First-principles data

Within PBEsol, the (001) surface plane of ZrTa$_{5}$Ru$_{6}$ (P2/m) (thickness t = 20.4 Å) is found to have a work function of 4.7 eV.